Task: estimate the HSE06-D3(BJ)//r²SCAN+rVV10 result for the etch reaction MnCl2(s) + NMe3(g) → MnCl2(NMe3)(g) of periodic bulk crystal of MnCl2 (space group R-3m) (remark: only r2SCAN+rVV10 has a lab check's verdict).
Answer: overall reaction energy per atom removed 1.24 eV

Task: estimate the ωB97M-V//r²SCAN+rVV10 result for the etch reaction HfF4(s) + DME(g) → HfF4(DME)(g) (DME = 1,2-dimethoxyethane) of periodic bulk crystal of HfF4 (space group C2/c) (remark: only r2SCAN+rVV10 has a lab check's verdict).
Answer: overall reaction energy per atom removed 1.25 eV